DFT results

compound & space group & case & observed & theory & remark & formation energy [eV/atom] \\
\hline
La3Mg & Pm-3m & - & - & PBE & - & 0.0 \\
MgCdZnSe3 & P3m1 & - & - & PBEsol & - & -0.8 \\
SnTe4Zr & Cmmm & - & - & revTPSS & doubtful: it includes the strain energy of another functional's geometry & -0.4 \\
CGe2Si2Zr & Imm2 & - & - & PBEsol & - & 0.1 \\
BiCl2PrTe2 & P4mm & - & - & SevenNet-0+D3(BJ) (machine-learned potential) & - & -1.4 \\
Co2Ge2Ni & P3m1 & - & - & PBE & - & -0.1 \\
In3Ni3Sr & Pmmn & - & - & PBE & - & -0.2 \\
galena (PbS) & Fm-3m & started as Pmmn & formation enthalpy = -100.4 kJ/mol (298 K) & PBE & - & -0.6 \\
BaMn2O6Sr & P4/mmm & - & - & PBEsol & not the ground state & -2.3 \\
Sr4RhNbO8 & C2/m & - & - & r2SCAN & - & -2.8 \\
Al3W2 & Fmmm & - & - & PET-OMAD-S (machine-learned potential) & - & 0.0 \\
NbO10Sb2Ta & Pm & - & - & PBE & - & -2.0 \\
AlIn2N6Sc3 & C2/m & - & - & PET-MAD-S 1.6 (machine-learned potential) & - & -1.3 \\
Sc2SnTe4 & R-3m & - & - & LDA & - & -0.9 \\
CHfMoN & R3m & - & - & PBE & - & -0.7 \\
Nb2O5 & Pmmn & - & Nb2O5 (phase not stated): formation enthalpy = -1899.5 kJ/mol (powder, 298.15 K) & PBE & - & -2.6 \\